First-principles data

| crystal | case | method | remark | share of the assigned vibration in the band [%] |
|---|---|---|---|---|
| low-cristobalite SiO2(101) (single-silanol coverage: 4.9 nm⁻²) | band of the bend of OH bonded to Si (mixed with the Si-O stretch of OH bonded to Si; the higher in wavenumber of 2 such; one mode per cell) at the reacting site after the step O-SiMe3* + ZrCl4 → O-ZrCl3* + SiMe3Cl (earlier: SiMe3(NMe2) binds at O-H and loses NMe2 as HNMe2), computational cell 1.6 nm² in area | r2SCAN+rVV10 | the product may have lower forms | 50 |
| otherwise hydrogen-covered silicon (110) face | band of the Si-Si stretch of SiH3 bonded to Si (mixed with the motion of the slab's own bonds; one mode per cell) at the reacting site after the step Si2H6(g) → SiH3* + SiH3* (at two bonded surface atoms (bare Si and bare Ge)), computational cell 1.3 nm² in area | r2SCAN+rVV10 | the product may have lower forms; less sure, as it couples to atoms that were held | 77 |